monoclinic titanium palladium antimonide Ti3Pd4Sb4 (Pm) by HSE06 → computed band gap 0.00 eV